Simulation summary

When Ga1 Sb1 ((001) plane strained biaxially by +1%) is calculated with PET-MAD-S 1.6 (machine-learned potential), the strain energy per atom is 1.388 meV atom⁻¹ and the average in-plane stress (tensile positive) is 0.746 GPa.
We ran PET-OMAD-S (machine-learned potential) on GaAlP2 in P-4m2 (+3.6% biaxial strain in the (110) plane) and found that its strain energy per atom is 18.33 meV atom⁻¹ and its average in-plane stress (tensile positive) is 3.893 GPa.